{"formula": "β-In2Se3", "sg": "R-3m", "xc": "rev-vdW-DF2", "mass density [g cm⁻³]": 6.08, "formation energy ΔEcp relative to the most competing phases [meV per atom]": 7, "expt.": "In2Se3 (phase not stated): density = 5.67 g/cm³ (300 K)"}
{"formula": "monoclinic Sc2Ni2Ge", "sg": "C2/c", "xc": "r2SCAN", "average volume per atom [Å³/atom]": 15.6}
{"formula": "trigonal NiTiTeO6(11-20) surface", "sg": "P-31c", "case": "on: anion", "xc": "r2SCAN+U", "energy of adsorption Ead of H bound to an anion [eV]": -1.48}
{"formula": "monoclinic Y3NiPt(101) surface", "sg": "P21/m", "case": "without spin polarization", "xc": "r2SCAN", "workfunction [eV]": 2.68}
{"formula": "trigonal PtAs", "sg": "P-3m1", "case": "point defect Mg_{i}", "xc": "r2SCAN", "binding energy of a single interstitial Mg atom [eV]": 0.95, "insertion voltage for a single Mg atom [V]": 0.48, "partial atomic volume of a single added Mg atom [Å^3]": 9.4, "net spin moment change of the simulation cell after inserting one magnesium atom [Bohr magnetons]": 0.00}
{"formula": "monoclinic Ag4BiIn3(SeO4)8(31-1) surface", "sg": "C2/m", "xc": "r2SCAN", "surface formation energy [J m⁻²]": 0.37}
{"formula": "BiCoC3O3", "sg": "I41/amd", "case": "Pd on Co's site", "xc": "the study of a defect (r2SCAN+rVV10, against HSE06's band edges)", "energy of formation of the defect with the Fermi energy at the gap centre, in the growth limit that favours it [eV]": 2.70}
{"formula": "orthorhombic Ti2Ga3Al", "sg": "Cmmm", "xc": "r2SCAN", "net magnetic moment μ [μB/atom]": 0.00}
{"formula": "Sr3Ga2As4", "sg": "C2/c", "case": "light: sun, lifetime: 1, gap: HSE06, bands: semilocal", "xc": "HSE06, with r2SCAN's spin-orbit correction", "calculated energy gap of the cell's light-absorbing material [eV]": 1.33}
{"formula": "InGa3O6", "sg": "Cm", "case": "(010) surface", "xc": "r2SCAN", "surface formation energy [J m⁻²]": 1.35}
{"formula": "olivine MnFeSiO4", "xc": "r2SCAN+U", "max. atomic moment [Bohr magnetons]": 4.25, "saturation magnetization [T]": 0.00, "energy of the lowest non-ferromagnetic order relative to the ferromagnetic state [meV per magnetic atom]": -22}
{"formula": "tetragonal VBe8Sn3Si4P16", "sg": "I-4", "xc": "r2SCAN", "formation energy per atom [eV per atom]": -0.34}